Computed values

RbLiPbCl6 (P312), neutral Kr interstitial, 27-atom cell by DD-RSH-CAM => calculated energy of the lowest unoccupied state relative to the highest occupied state 4.580 eV
ordered Mg$_{0.75}$Cd$_{0.25}$O (Pmn2$_{1}$, no. 31), Cu$_{Mg}$ center (site 2 of 2), 1 in 12 by r2SCAN-L => calculated energy of the lowest unoccupied state relative to the highest occupied state 0.457 eV
TaVO5 (Pnma), As substituting for O (site 1 of 4), 1 in 20 by HSE06 => calculated energy of the lowest unoccupied state relative to the highest occupied state 0.000 eV
ordered PbSe$_{0.5}$Te$_{0.5}$ (P4/mmm, no. 123), Br$_{Se}$ center (site 1 of 2), 1 in 6 by vdW-DF3-opt1 => calculated energy of the lowest unoccupied state relative to the highest occupied state 0.000 eV
ordered InP$_{0.5}$As$_{0.5}$ (P3m1, no. 156), v$_{As}$ (q = 0) center (site 3 of 4), 48-atom cell by HSE06 => calculated energy of the lowest unoccupied state relative to the highest occupied state 0.000 eV, largest local spin magnetic moment μ$_{spin}$ 0.075 Bohr magnetons
AlIn$_{2}$N$_{3}$ (R3, no. 146), v$_{Al}$ (q = 0) center (site 1 of 2), 24-atom cell by WC => calculated energy of the lowest unoccupied state relative to the highest occupied state 0.032 eV
RbZn4As3 (P4/mmm) by PBEsol+D3(BJ) => calculated energy of the lowest unoccupied state relative to the highest occupied state 0.000 eV
ordered Sc$_{0.5}$In$_{0.25}$Al$_{0.25}$N (R3m, no. 160), C$_{N}$ center (next to 3 Al and 3 In), 1 in 16 by DD-PBE0 => calculated energy of the lowest unoccupied state relative to the highest occupied state 0.000 eV
ordered In$_{0.5}$Ga$_{0.5}$P$_{0.75}$Sb$_{0.25}$ (Pm, no. 6), As$_{Sb}$ center, 1 in 4 by HSE06 => calculated energy of the lowest unoccupied state relative to the highest occupied state 0.110 eV
Pb$_{6}$S$_{5}$Se (Pmmm, no. 47), As$_{S}$ center (site 3 of 3), 1 in 10 by PBEsol => calculated energy of the lowest unoccupied state relative to the highest occupied state 0.000 eV
Ga3Al3As4Sb2 (P3m1), neutral Sb interstitial, 48-atom cell by HSE06 => calculated energy of the lowest unoccupied state relative to the highest occupied state 0.000 eV
PbHgNaSb (F-43m, no. 216) by LDA => calculated energy of the lowest unoccupied state relative to the highest occupied state 0.000 eV
V$_{4}$MgS$_{8}$ (F-43m, no. 216), Te$_{S}$ center (4-fold site), 1 in 32 by optPBE-vdW (remark: doubtful: the moment doesn't fit the electron count, so bands are partly filled on this k-mesh) => calculated energy of the lowest unoccupied state relative to the highest occupied state 0.000 eV
antiperovskite Sr3SnO (Pm-3m), F substituting for O, 1 in 7 by HSE06 => calculated energy of the lowest unoccupied state relative to the highest occupied state 0.000 eV
spinel In$_{2}$CdSe$_{4}$ by LDA => calculated energy of the lowest unoccupied state relative to the highest occupied state 0.000 eV
Hf3Zr2SSe9 (P3m1), Bi substituting for Se (site 1 of 9), 1 in 36 by r2SCAN (remark: doubtful: the moment doesn't fit the electron count, so bands are partly filled on this k-mesh) => calculated energy of the lowest unoccupied state relative to the highest occupied state 0.000 eV
HgSnS$_{2}$ (P-3m1, no. 164), Ge$_{Sn}$ center, 1 in 9 by HSE12s => calculated energy of the lowest unoccupied state relative to the highest occupied state 0.159 eV
PtHfSi (Pnma, no. 62), Fe$_{Pt}$ center, 1 in 8 by r2SCAN+rVV10 => calculated energy of the lowest unoccupied state relative to the highest occupied state 0.000 eV
CdHg2SSe2 (Cm), As substituting for S, 1 in 6 by HSE06 (remark: doubtful: the moment doesn't fit the electron count, so bands are partly filled on this k-mesh) => calculated energy of the lowest unoccupied state relative to the highest occupied state 0.000 eV, net spin magnetization integrated over the cell 0.750 Bohr magnetons, largest local spin magnetic moment μ$_{spin}$ 0.210 Bohr magnetons
BiLi$_{3}$O$_{4}$ (P2/c, no. 13) by HSE06@PBE => calculated energy of the lowest unoccupied state relative to the highest occupied state 3.129 eV
WMoSSe2Te (P3m1) by HSE06+D3(BJ) => calculated energy of the lowest unoccupied state relative to the highest occupied state 0.000 eV
In3Ga3As4Sb2 (Pmm2), Sn substituting for Sb (next to 4 In), 1 in 4 by HSE06 => calculated energy of the lowest unoccupied state relative to the highest occupied state 0.000 eV
Bi3Te2Se (P-3m1), neutral Te vacancy (site 2 of 2), 36-atom cell by SCAN => calculated energy of the lowest unoccupied state relative to the highest occupied state 0.059 eV
chalcopyrite MgSiP$_{2}$, Ni$_{Mg}$ center, 1 in 8 by TM => calculated energy of the lowest unoccupied state relative to the highest occupied state 0.190 eV